Computed values

- NiVBaSb2 (I-4m2, #119): SevenNet-0 (machine-learned potential) lowest zone-centre optic mode frequency (negative when imaginary) 34.85 cm⁻¹
- NiPtCo2Mo2 (P4/mmm, #123): HSE06 electronic DOS in a window of about ±0.2 eV centered on the Fermi energy 0.520 states/eV per atom
- AlB3P2As2 (P3m1, #156), -1% equibiaxial strain in (0001): r²SCAN V/N 14.4 Å^3/atom
- Mo2V3 (I4/mmm, #139): HSE12+SOC electronic DOS in a window of about ±0.2 eV centered on the Fermi energy 0.739 states/eV per atom